Calculated properties

harmonic transition-state theory on RPBE//rev-vdW-DF2 predicts that dissociation of MoO₂(acac)2* into MoO(acac)2* and O* on Mo(110) predosed with 24.0 B per nm² (1.75 nm² cell, acac: acetylacetonate) (remark: the barrier may be too high, as the path starts above the reactants' lowest state; the search may have missed a lower arrangement of the layer; may be too fast, as any rise to the separated fragments isn't counted) has a reactive sticking coefficient at 300 °C (log10) of -11.4.

harmonic transition-state theory on RPBE//rev-vdW-DF2 predicts that the reaction SiH2Cl2* → SiHCl2* + H* on Si-terminated NbSi2(10-12) precovered with 9.1 Cl per nm² (1.53 nm² cell) (remark: the layer has a lower arrangement that the search missed; the surface itself rearranges; counts from the reactant's rearranged layer; the top may be too high, as its layer is in a higher form than the reactant's; the search may have missed a lower arrangement of the layer; may include a further rebuilding of the surface; the barrier may be far too high, as the top wasn't joined to the reactant; any barrier to entering the layer is left out; no saddle, as the path falls straight to the products) has a log10 of the probability of reaction per impinging gas molecule at 300 °C, provided the layer does not block it of -26.6.

harmonic transition-state theory on r²SCAN+rVV10//rev-vdW-DF2 predicts that Ir(CH₂CHCH₂)₃(a) → Ir(CH₂CHCH₂)₂(CH₂CCH₂)(a) + H(a) on the Ir(111) surface with a preadsorbed oxygen density of 7.4 atoms/nm² (supercell area of 1.61 nm²) (remark: the same calculation in rev-vdW-DF2 missed its lab check on clean surfaces' barriers; the barrier may be far too high, as the path may not begin at the reactant's lowest pose; any barrier to entering the layer is left out; may be too fast, as any rise to the separated fragments isn't counted) has a log10 of the probability of reaction per impinging gas molecule at 300 °C, provided the layer does not block it of 0.0.

harmonic transition-state theory on rev-vdW-DF2 gives the reaction Rh(C2H4)2(Cp)* → Rh(C2H4)2* + (Cp)* on Rh(111) precovered with 3.8 NH per nm² (supercell area of 1.57 nm²) (remark: this method missed its lab check on clean surfaces' barriers; any barrier to entering the layer is left out; only an estimate, as no saddle converged; may be too fast, as any rise to the separated fragments isn't counted) a log10 of the probability of reaction per impinging gas molecule at 300 °C, provided the layer does not block it of -4.9.

harmonic transition-state theory on r²SCAN+rVV10//rev-vdW-DF2 predicts that CH₃OH(a) → CH₂OH(a) + H(a) on the Ru(0001) surface with a preadsorbed chlorine density of 5.9 atoms/nm² (supercell area of 1.02 nm²) (remark: the same calculation in rev-vdW-DF2 missed its lab check on clean surfaces' barriers; any barrier to entering the layer is left out) has a log10 of the probability of reaction per impinging gas molecule at 300 °C, provided the layer does not block it of -2.5.

harmonic transition-state theory on rev-vdW-DF2 gives MoCl₄* dissociation to MoCl₃* + Cl* over Cl-precovered (8.1 nm⁻²), Si-terminated tetragonal MoSi₂(112) (supercell area of 1.24 nm²) (remark: this method missed its lab check on clean surfaces' barriers; the layer has a lower arrangement that the search missed; the surface itself rearranges; may include a further rebuilding of the surface; no saddle, and the path may rise further; may be too fast, as any rise to the separated fragments isn't counted) a log10 of the probability of reaction per impinging gas molecule at 300 °C, provided the layer does not block it of -18.6.

harmonic transition-state theory on optB88-vdW//rev-vdW-DF2 predicts that the reaction RuCl2(CO)3* → RuCl(CO)3* + Cl* on Al-terminated RuAl(100) precovered with 5.6 CH3 per nm² (1.07 nm² cell) (remark: the same calculation in rev-vdW-DF2 missed its lab check on clean surfaces' barriers; the layer rearranges into a higher form than its reference, and a lower one may exist; any barrier to entering the layer is left out; may be too fast, as any rise to the separated fragments isn't counted) has a log10 of the probability of reaction per impinging gas molecule at 300 °C, provided the layer does not block it of 0.0.

harmonic transition-state theory on rev-vdW-DF2 predicts that SiH₂Cl₂* dissociation into SiHCl₂* and H* on the Si-terminated (112) surface of tetragonal WSi₂ with 18.5 preadsorbed W atoms per nm² (supercell area of 1.24 nm²) (remark: this method missed its lab check on clean surfaces' barriers; the layer is metastable; only an estimate, as no saddle converged; may be too fast, as any rise to the separated fragments isn't counted; a reactant or product has no intact minimum; further bonds break past the saddle) has a reactive sticking coefficient at 300 °C (log10) of 0.0.

harmonic transition-state theory on r²SCAN+rVV10//rev-vdW-DF2 gives the reaction Ni(CH2CHCH2)(Cp)* → Ni(CH2CHCH)(Cp)* + H* on Al/Ni-terminated NiAl(110) precovered with 22.4 Ni per nm² (supercell area of 0.94 nm²) (remark: the same calculation in rev-vdW-DF2 missed its lab check on clean surfaces' barriers; the surface itself rearranges; may include the slab's own magnetism; the layer rearranges into a higher form than its reference, and a lower one may exist; only an estimate, as no saddle converged; may be too fast, as any rise to the separated fragments isn't counted) a reactive sticking coefficient at 300 °C (log10) of 0.0.